Simulation summary

solid Nb2(OiPr)8(OMe)2, molecular solid of P-1 symmetry, primitive cell containing 1 formula unit, packing assumed from the corresponding tantalum compound by PBE0-D4//rev-vdW-DF2 (remark: the same calculation in rev-vdW-DF2 missed its lab check on differences between like compounds; melting and decomposition are ignored; this method overstates metal-organics' vapor pressures, on average over tenfold; a very soft mode may overstate the entropy and pressure) → log10 of the vapor pressure in Pa (25 °C) -0.7, log10 of the vapor pressure in Pa (75 °C) 2.3, log10 of the vapor pressure in Pa (125 °C) 4.5, log10 of the vapor pressure in Pa (175 °C) 6.3, sublimation temperature at a vapor pressure of 1 Torr 345 K
solid Mg2(C9H20NSi)4 (C9H20NSi has SMILES C[Si](C)(C)[N-]C1CCCCC1), P-1 phase, molecular solid, 1 formula unit in each primitive cell by r2SCAN+rVV10//rev-vdW-DF2 (remark: the same calculation in rev-vdW-DF2 missed its lab check on differences between like compounds; melting and decomposition are ignored; a very soft mode may overstate the entropy and pressure) → log10 of the vapor pressure in Pa (25 °C) -14.7, log10 of the vapor pressure in Pa (225 °C) -0.2, log10 of the vapor pressure in Pa (275 °C) 1.8, log10 of the vapor pressure in Pa (325 °C) 3.4, sublimation temperature at a vapor pressure of 1 Torr 558 K
solid Cr(C2HF2N)(CO)5 (C2HF2N has SMILES [C-]#[N+]C(F)F), molecular crystal in the P-1 structure, primitive cell of 2 formula units by rev-vdW-DF2 (remark: this method missed its lab check on differences between like compounds; melting and decomposition are ignored; this method overstates metal-organics' vapor pressures, on average over tenfold; a very soft mode may overstate the entropy and pressure; this functional's sublimation energies depend on the pseudopotentials) → log10 of the vapor pressure in Pa (-75 °C) -2.8, log10 of the vapor pressure in Pa (-25 °C) 1.6, log10 of the vapor pressure in Pa (25 °C) 4.6, sublimation temperature at a vapor pressure of 1 Torr 255 K
solid Ga(CH2SiMe3)3 (CH2SiMe3 has SMILES C[Si](C)(C)[CH2-]), hypothetical molecular crystal, P-1, primitive cell containing 2 f.u., structure prototype: the In analog by rev-vdW-DF2 (remark: this method missed its lab check on differences between like compounds; melting and decomposition are ignored; this method overstates metal-organics' vapor pressures, on average over tenfold; this functional's sublimation energies depend on the pseudopotentials) → log10 of the vapor pressure in Pa (0 °C) -0.4, log10 of the vapor pressure in Pa (25 °C) 1.3, log10 of the vapor pressure in Pa (50 °C) 2.7, log10 of the vapor pressure in Pa (100 °C) 4.9, sublimation temperature at a vapor pressure of 1 Torr 313 K
solid Ti2(dmae)4(C2H4O2)2 (C2H4O2 has SMILES [O-]CC[O-]), P-1 phase, molecular solid, 1 formula unit in each primitive cell by PBE0-D4//rev-vdW-DF2 (remark: the same calculation in rev-vdW-DF2 missed its lab check on differences between like compounds; melting and decomposition are ignored; this method overstates metal-organics' vapor pressures, on average over tenfold) → log10 of the vapor pressure in Pa (25 °C) -4.5, log10 of the vapor pressure in Pa (175 °C) 2.7, log10 of the vapor pressure in Pa (225 °C) 4.2, log10 of the vapor pressure in Pa (275 °C) 5.5, sublimation temperature at a vapor pressure of 1 Torr 430 K
solid Ga2(tBu)4(CH5N2)2 (CH5N2 has SMILES C[N-]N), molecular crystal (hypothetical), prototype: Al analogue, space group: P21/c, f.u. per primitive cell: 2, disorder: approximated by an ordered model by PBE0-D4//rev-vdW-DF2 (remark: the same calculation in rev-vdW-DF2 missed its lab check on differences between like compounds; melting and decomposition are ignored; this method overstates metal-organics' vapor pressures, on average over tenfold) → log10 of the vapor pressure in Pa (25 °C) -1.1, log10 of the vapor pressure in Pa (125 °C) 3.5, log10 of the vapor pressure in Pa (175 °C) 5.0, log10 of the vapor pressure in Pa (225 °C) 6.2, sublimation temperature at a vapor pressure of 1 Torr 363 K
solid Sc(thd)3, molecular solid, space group C2/c, 4 f.u. per primitive cell, ordered approximation to the disordered crystal by PBE0-D4//rev-vdW-DF2 (remark: the same calculation in rev-vdW-DF2 missed its lab check on differences between like compounds; melting and decomposition are ignored; this method overstates metal-organics' vapor pressures, on average over tenfold) → log10 of the vapor pressure in Pa (25 °C) -2.1, log10 of the vapor pressure in Pa (125 °C) 3.6, log10 of the vapor pressure in Pa (175 °C) 5.5, log10 of the vapor pressure in Pa (225 °C) 6.9, sublimation temperature at a vapor pressure of 1 Torr 366 K
solid Ru(C20H28) (C20H28 has SMILES CC(C)(C)C([c-]1cccc1)C([c-]1cccc1)C(C)(C)C), molecular crystal, space group P21212, 2 formula units per primitive cell, an ordered model of a disordered crystal by PBE0-D4//rev-vdW-DF2 (remark: the same calculation in rev-vdW-DF2 missed its lab check on differences between like compounds; melting and decomposition are ignored; this method overstates metal-organics' vapor pressures, on average over tenfold) → log10 of the vapor pressure in Pa (25 °C) -0.9, log10 of the vapor pressure in Pa (125 °C) 3.3, log10 of the vapor pressure in Pa (175 °C) 4.7, log10 of the vapor pressure in Pa (225 °C) 5.8, sublimation temperature at a vapor pressure of 1 Torr 364 K
solid C15H30N3S6Sb (SMILES CCN(CC)C(=S)[S][Sb]([S]C(=S)N(CC)CC)[S]C(=S)N(CC)CC), molecular solid, space group P21/c, 4 f.u. per primitive cell, ordered approximation to the disordered crystal by PBE0-D4//rev-vdW-DF2 (remark: the same calculation in rev-vdW-DF2 missed its lab check on differences between like compounds; melting and decomposition are ignored; a very soft mode may overstate the entropy and pressure) → log10 of the vapor pressure in Pa (25 °C) -11.0, log10 of the vapor pressure in Pa (275 °C) 3.1, log10 of the vapor pressure in Pa (325 °C) 4.5, log10 of the vapor pressure in Pa (375 °C) 5.7, sublimation temperature at a vapor pressure of 1 Torr 517 K